DFT results

Cs2KAlSb2 (Ibam, No. 72) / HSE06 / calculated least direct gap 1.72 eV / calculated band gap with spin-orbit coupling 1.63 eV / calculated least direct gap with spin-orbit coupling 1.72 eV
CuMg2(PO4)2 (P-1, No. 2) / r2SCAN / elastic constant (C11) 184 GPa / elastic constant (C12) 70.6 GPa / elastic constant (C13) 62.9 GPa / elastic constant (C22) 141 GPa / elastic constant (C23) 57.5 GPa / elastic constant (C33) 176 GPa
Y6Ru2Ag (Immm, No. 71) / r2SCAN / permittivity at 633 nm (ε1) -1.2 / permittivity at 633 nm (ε2) 21
Cu2CdSiSe4 (I-42m, No. 121) / r2SCAN+SOC / valence split off energy 0.11 eV / valence spin splitting 0.00 meV / conduction spin splitting 0.00 meV / conduction spin splitting coefficient α 0.10 eV Å
C16H10Fe4O12S4 (P-1, No. 2), recoil-free γ-ray resonance absorption by iron-57 / r2SCAN+rVV10 / mean isomer shift against α-iron -0.19 mm/s
Ca4MnN4 (P-1, No. 2) / r2SCAN / volume 15 Å³/atom
YAgZn11 (C2/m, No. 12) / r2SCAN / elastic constant (C46) 1.0 GPa
GeSe (R-3m, No. 166) / r2SCAN+rVV10 / bulk over shear modulus 1.47 / longitudinal sound speed 3.45 km/s / transverse sound speed 2.06 km/s / mean sound speed 2.28 km/s / Debye temperature 236 K / minimum lattice thermal conductivity 0.51 W/(m K)
Zn3AsIBr2 (Pm, No. 6) / r2SCAN+SOC / valence spin splitting 5 meV / valence spin splitting coefficient α 0.34 eV Å / conduction spin splitting 0.00 meV / conduction spin splitting coefficient α 0.16 eV Å
LaRhIn (P-62m, No. 189) / r2SCAN / volume 23 Å³/atom
LiLa5Te8 (I-4, No. 82) / r2SCAN+rVV10 / calculated least direct gap with spin-orbit coupling 1.11 eV
In2F3 (C2/m) / r2SCAN+SOC / r2SCAN gap with the coupling 1.27 eV